{"compound": "MgF2(110)", "system": "ligand transfer F* + BCl3 → Cl* + BFCl2, which hands Cl to a top Mg atom (originally bonded to 5 F; already with 1 Cl in place of as many F), cell area 1.58 nm²", "method": "r2SCAN+rVV10", "Bader charge of the reacting F atom at the transition state [e]": -0.89, "Bader charge of the reacting B atom at the transition state [e]": 2.22, "Bader charge of the reacting Cl atom at the transition state [e]": -0.77}
{"compound": "SnF4(001)", "system": "ligand transfer F* + Sn(acac)2 → acac* + SnF(acac), which hands acac to a top Sn atom (originally bonded to 6 F), 1.65 nm² cell", "method": "r2SCAN+rVV10", "remark": "the saddle covers only a later part of the step", "Bader charge of the reacting F atom at the transition state [e]": -0.77}
{"compound": "LiF(100)", "system": "ligand transfer F* + TaCl5 → Cl* + TaFCl4, which hands Cl to a top Li atom (originally bonded to 5 F), cell area 1.18 nm²", "method": "r2SCAN+rVV10", "remark": "the saddle may be that of another motion", "Bader charge of the reacting F atom at the transition state [e]": -0.67, "Bader charge of the reacting Ta atom at the transition state [e]": 2.70, "Bader charge of the reacting Cl atom at the transition state [e]": -0.87}